At the DFT (r2SCAN) level, Ba₃Pd₃Zn₈ [Immm] shows a plasma energy ħω_p of 3.62 eV, a root-mean-square Fermi velocity of 4.87 ×10⁵ m/s, an electrical resistivity times electron MFP of 20.2 ×10⁻¹⁶ Ω m², a lowest free-carrier plasma energy of 2.85 eV, a maximum Drude plasma frequency of 4.42 eV and an electrical resistivity times electron mean free path (ρ·λ) for transport along the best axis of 14.8 ×10⁻¹⁶ Ω m².
At the r2SCAN+rVV10 level, La₂Sc₂Bi₂P [I4/mmm] shows a plasma energy ħω_p of 2.81 eV, a root-mean-square Fermi velocity of 3.28 ×10⁵ m/s, an electrical resistivity times electron MFP of 21.8 ×10⁻¹⁶ Ω m², a lowest free-carrier plasma energy of 2.40 eV, a maximum Drude plasma frequency of 3.00 eV and an electrical resistivity times electron mean free path (ρ·λ) for transport along the best axis of 19.4 ×10⁻¹⁶ Ω m².